DFT results

In experiments on unstrained BN (hexagonal, P63/mmc), the band gap is 6.4 eV (approximate). HSEsol predicts that h-BN (P63/mmc) (-2.4% uniaxial strain along [1-100], other dimensions held) has a calculated band gap of 4.9 eV.
Experiment gives MoNa2O4 (Fd-3m) an optical gap of 4.57 eV (absorption edge from [F(R)hv]^2 plot, UV-Vis diffuse reflectance). LAK predicts that α-MoNa₂O₄ has a calculated band gap of 4.8 eV.